Simulation summary

Task: estimate the HSE06 result for oxygen-vacancy–nitrogen complex near the amorphous SiO2/amorphous InGaZnO4 interface (model no. 2) (in the amorphous SiO2, 0.4 Å away from interface 1) (remark: one site in one model; includes a wider rearrangement of the stack; not checked against measurements).
Answer: nitrogen binding energy (positive when bound, relative to the free atom) for a charge-conserving reaction at q = +1 3.71 eV, nitrogen binding energy (positive when bound, relative to the free atom) for a charge-conserving reaction at q = 0 3.89 eV, nitrogen binding energy (positive when bound, relative to the free atom) for EF at the top of the valence band of amorphous InGaZnO4 1.99 eV, Eb(N) at EF = midgap of a-InGaZnO4 (vs. free N atom, Eb > 0 means bound) 3.41 eV and N binding energy with EF at the conduction band edge of a-InGaZnO4 (free-atom reference, positive = bound) 5.14 eV

Q: What does HISS give for an O vacancy with added N near the interface of amorphous Al2O3 on amorphous InGaZnO4 (1.2 Å into the amorphous Al2O3 from interface 1) (remark: one site in one model; includes a wider rearrangement of the stack; a lower structure may be missing; an unsure charge correction; not checked against measurements)?
A: The nitrogen binding energy (positive when bound, relative to the free atom) for EF at the top of the valence band of amorphous InGaZnO4 is 5.18 eV.